DFT results

formula & experiment & method & shear modulus [GPa] & Young's modulus [GPa] & Poisson ratio & density [g/cm³] & hydrostatic bulk modulus [GPa] & universal anisotropy index \\
\hline
helvine (Be₃Mn₄Si₃O₁₂S) & density = 3.32 g/cm³ (helvite), bulk modulus = 111 GPa (helvite, single crystal, single-crystal compression) & r2SCAN+U & 47.3 & 125 & 0.33 & 3.23 & 121 & 0.18 \\